Computed values

## (100) tetragonal BaCa surface (space group #129), 11.7 Å thick layer
r2SCAN+SOC results
work function Φ: 2.47 eV

## (010) monoclinic La3Pt2Ge4 surface (space group #12), 8.7 Å thick layer
HSE06 results
work function Φ: 3.71 eV

## (11-20) α-MoB2 surface, 6.0 Å thick layer
LDA results
work function Φ: 5.74 eV

## (11-20) rhombohedral Ag3Cu surface (space group #166), 7.0 Å thick layer
r²SCAN results
work function Φ: 4.15 eV

## (110) tetragonal HfTiAg2 surface (space group #99), 9.4 Å thick layer
HSE06 results
work function Φ: 4.39 eV

## SrAg2Al2 (space group P4/nmm), (110) surface, 4.4 Å film
PBEsol results
work function Φ: 3.41 eV

## monoclinic NbW3S7Se (space group #8), 2D sheet, 2L
rev-vdW-DF2 results
remark: doubtful
work function Φ: 5.98 eV

## (101) tetragonal CrIr surface (space group #123), 8.6 Å thick layer
vdW-DF3-opt1 results
work function Φ: 5.33 eV

## (100) tetragonal Zr2TiGe2 surface (space group #127), 10.4 Å thick layer
r2SCAN+SOC results
work function Φ: 3.52 eV

## NbMo2Al8, thin (100)-oriented layer, thickness t ≈ 14 Å (ordered-cell indices)
HSE06 results
work function Φ: 3.74 eV

## (10-10) hexagonal Y3PtPd2Sn3 surface (space group #189), 19.3 Å thick layer
r2SCAN+SOC results
work function Φ: 3.20 eV

## Cr2PdTe6, 2D sheet
r²SCAN results
work function Φ: 5.33 eV

## (001) tetragonal Y3Te2Se surface (space group #139), 9.1 Å thick layer
r²SCAN results
remark: doubtful
work function Φ: 2.98 eV

## (100) tetragonal CaRuP surface (space group #129), 12.1 Å thick layer
HSE12 results
work function Φ: 2.98 eV

## (110) tetragonal Y2PtIn surface (space group #123), 10.0 Å thick layer
optB88-vdW results
work function Φ: 2.98 eV

## (010) orthorhombic Co3Cu4 surface (space group #44), 8.9 Å thick layer
PBEsol results
work function Φ: 4.78 eV